{"compound": "protolytic elimination of CH3OH from SiH3OCH3 + H2 to form SiH4 in the gas phase", "method": "ωB97X-D3(BJ)", "Si-O distance (reacting bond in the first reactant) [Å]": 1.65, "Si-O Mayer bond order (reacting bond in the first reactant)": 1.13, "Hirshfeld charge on the Si in the first reactant [e]": 0.38, "H-H distance (reacting bond in the second reactant) [Å]": 0.76, "H-H Mayer bond order (reacting bond in the second reactant)": 1.00}
{"compound": "activated complex in the gas-phase protolytic reaction between Si(OCH3)4 and PH3 that yields CH3OSi(OCH3)(PH2)OCH3 and CH3OH", "system": "on the S = 0 spin surface", "method": "ωB97X-D3(BJ)", "Si-O distance (breaking bond) [Å]": 1.79, "Si-O Mayer bond order (breaking bond)": 0.75, "H-P distance (breaking bond) [Å]": 1.97, "H-P Mayer bond order (breaking bond)": 0.34, "Si-P distance (forming bond) [Å]": 2.80, "Si-P Mayer bond order (forming bond)": 0.49}
{"compound": "intermediate in the aqueous cleavage of the Si-O bond of Si(CH3)(OH)2-OH (a cluster model of a low-k organosilicate) by water", "system": "3 further explicit waters, in pure water, associative path; at this point: adduct", "method": "B3LYP-D4/C-PCM", "Si-O distance (bond to the leaving group) [Å]": 1.731}
{"compound": "third intermediate in the aqueous cleavage of the Si-O bond of Si(NH2)3-OSiH3 (a cluster model of silicon oxynitride) by two HF", "system": "3 further explicit waters, etchant at 1 mol/L, its parts already together, associative path; at this point: adduct", "method": "B3LYP-D4/C-PCM", "Si-O distance (bond to the leaving group) [Å]": 1.742}
{"compound": "second intermediate in the aqueous cleavage of the Si-O bond of Si(NH2)3-OSiH3 (a cluster model of silicon oxynitride) by HO2⁻ (keeping its O-O bond)", "system": "3 further explicit waters, etchant at 1 mol/L, associative path; at this point: adduct", "method": "B3LYP-D4/C-PCM", "Si-O distance (bond to the leaving group) [Å]": 1.752}
{"compound": "first intermediate in the aqueous cleavage of the Si-O bond of SiF2-O in the ring SiF2O(SiH2O)3 (a cluster model of SiO2) by H3PO4", "system": "3 further explicit waters, etchant at 1 mol/L, associative path; at this point: adduct", "method": "B3LYP-D4/C-PCM", "Si-O distance (bond to the leaving group) [Å]": 1.640}
{"compound": "the second transition state in the aqueous cleavage of the Si-O bond of SiF-O at a corner of the cube Si8O12, whose other corners bear H (a cluster model of SiO2) by HF", "system": "3 further explicit waters, etchant at 1 mol/L, associative path; at this point: H transfer", "method": "B3LYP-D4/C-PCM", "Si-O distance (bond to the leaving group) [Å]": 1.929, "magnitude of the imaginary frequency [cm-1]": 266}
{"compound": "reaction intermediate for Si–O bond cleavage by OH⁻ in the SiO2 cluster model Si(OSiH3)(OH)2-OSiH3 in aqueous solution", "system": "6 further explicit waters, etchant at 1 mol/L, associative path; at this point: adduct", "method": "B3LYP-D4/C-PCM", "Si-O distance (bond to the leaving group) [Å]": 1.799}
{"compound": "the second transition state in the aqueous cleavage of the Si-O bond of Si(OH)3-OB(OH)2 (a cluster model of borosilicate glass) by H3PO4 with H3O⁺", "system": "3 further explicit waters, etchant at 1 mol/L, its parts already together, associative path; at this point: H transfer", "method": "B3LYP-D4/C-PCM", "Si-O distance (bond to the leaving group) [Å]": 1.836, "magnitude of the imaginary frequency [cm-1]": 440}
{"compound": "second intermediate in the aqueous cleavage of the Si-O bond of Si-OH at a bridgehead of the cage Si(OSiH2O)3SiH (a cluster model of SiO2) by water", "system": "3 further explicit waters, in pure water, associative path; at this point: adduct", "method": "B3LYP-D4/C-PCM", "Si-O distance (bond to the leaving group) [Å]": 1.707}
{"compound": "intermediate in the aqueous cleavage of the Si-O bond of Si(OH)3-OSi(OH)3 (a cluster model of SiO2) by acid hydrolysis with H3O⁺", "system": "6 further explicit waters, etchant at 1 mol/L, associative path; at this point: adduct", "method": "B3LYP-D4/C-PCM", "Si-O distance (bond to the leaving group) [Å]": 1.650}
{"compound": "third intermediate in the aqueous cleavage of the Si-O bond of Si(NH2)(OH)2-OSiH3 (a cluster model of silicon oxynitride) by H3PO4 with H3O⁺", "system": "3 further explicit waters, etchant at 1 mol/L, its parts already together, associative path; at this point: adduct", "method": "B3LYP-D4/C-PCM", "Si-O distance (bond to the leaving group) [Å]": 1.692}
{"compound": "second transition state in the aqueous cleavage of the Si-O bond of Si(C(CH3)3)(CH3)2-OSiH3 (a cluster model of a silylated oxide or low-k film) by OH⁻", "system": "3 further explicit waters, etchant at 1 mol/L, associative path; at this point: Si-O breaks", "method": "B3LYP-D4/C-PCM", "Si-O distance (bond to the leaving group) [Å]": 2.234, "magnitude of the imaginary frequency [cm-1]": 108}
{"compound": "third intermediate in the aqueous cleavage of the Si-O bond of SiF3-OAl(OH)2(H2O) (a cluster model of a silicate of Al) by OH⁻", "system": "3 further explicit waters, etchant at 1 mol/L, associative path; at this point: adduct", "method": "B3LYP-D4/C-PCM", "Si-O distance (bond to the leaving group) [Å]": 1.707}
{"compound": "first intermediate in the aqueous cleavage of the Si-O bond of Si(OSiH3)F2-OSiH3 (a cluster model of SiO2) by water", "system": "2 further explicit waters, in pure water, associative path; at this point: adduct", "method": "B3LYP-D4/C-PCM", "Si-O distance (bond to the leaving group) [Å]": 1.646}
{"compound": "intermediate in the aqueous cleavage of the Si-O bond of Si(C(CH3)3)(OH)2-OSiH3 (a cluster model of a low-k film or a silane's monolayer) by HF2⁻", "system": "3 further explicit waters, etchant at 1 mol/L, associative path; at this point: adduct", "method": "B3LYP-D4/C-PCM", "Si-O distance (bond to the leaving group) [Å]": 1.733, "Si-F distance (new bond) [Å]": 1.834, "angle between the new bond and the bond to the leaving group [degrees]": 170}
{"compound": "intermediate in the aqueous cleavage of the Si-O bond of Si(OH)2-O in the ring Si(OH)2O(SiH2O) (a cluster model of strained SiO2) by H2F3⁻", "system": "3 further explicit waters, etchant at 1 mol/L, associative path; at this point: adduct", "method": "B3LYP-D4/C-PCM", "Si-O distance (bond to the leaving group) [Å]": 1.844, "Si-F distance (new bond) [Å]": 1.698, "angle between the new bond and the bond to the leaving group [degrees]": 173}
{"compound": "first transition state in the aqueous cleavage of the Si-O bond of Si(CH2OH)(OH)2-OSiH3 (a cluster model of a low-k film or a silane's monolayer) by water (helped by H3PO4)", "system": "3 further explicit waters, etchant at 1 mol/L, associative path; at this point: Si-O forms and H transfer", "method": "B3LYP-D4/C-PCM", "remark": "a structure keeps a stray imaginary mode", "Si-O distance (bond to the leaving group) [Å]": 1.790, "magnitude of the imaginary frequency [cm-1]": 288, "Si-O distance (forming bond) [Å]": 1.841, "angle between the forming bond and the bond to the leaving group [degrees]": 177}
{"compound": "fourth transition state in the aqueous cleavage of the Si-O bond of Si(NH2)3-OSiH3 (a cluster model of silicon oxynitride) by H2F3⁻", "system": "3 further explicit waters, etchant at 1 mol/L, associative path; at this point: Si-O breaks and H transfer", "method": "B3LYP-D4/C-PCM", "Si-O distance (bond to the leaving group) [Å]": 2.457, "magnitude of the imaginary frequency [cm-1]": 85}
{"compound": "first transition state (TS1) in the aqueous reaction of H2O with SiF3-OSiH3 (SiO2 model cluster, Si-O bond cleavage)", "system": "4 further explicit waters, in pure water, associative path; at this point: Si-O forms", "method": "B3LYP-D4/C-PCM", "Si-O distance (bond to the leaving group) [Å]": 1.596, "magnitude of the imaginary frequency [cm-1]": 129, "Si-O distance (forming bond) [Å]": 2.270, "angle between the forming bond and the bond to the leaving group [degrees]": 87}
{"compound": "second intermediate along the pathway by which HF breaks the Si–O bond of SiF3-OSi(OH)3 (a cluster representing SiO2) in water", "system": "6 further explicit waters, etchant at 1 mol/L, associative path; at this point: adduct", "method": "B3LYP-D4/C-PCM", "Si-O distance (bond to the leaving group) [Å]": 1.714}
{"compound": "second transition state in the aqueous cleavage of the Si-O bond of Si(OH)2-O in the ring Si(OH)2O(SiH2O)3 (a cluster model of SiO2) by HF with HCl", "system": "3 further explicit waters, etchant at 1 mol/L, its parts already together, associative path; at this point: H transfer", "method": "B3LYP-D4/C-PCM", "Si-O distance (bond to the leaving group) [Å]": 1.859, "magnitude of the imaginary frequency [cm-1]": 469}
{"compound": "first intermediate of Si–O bond scission in Si(OH)2F-OSiH3 (SiO2 cluster model) by aqueous HF2⁻", "system": "6 further explicit waters, etchant at 1 mol/L, associative path; at this point: adduct", "method": "B3LYP-D4/C-PCM", "Si-O distance (bond to the leaving group) [Å]": 1.662}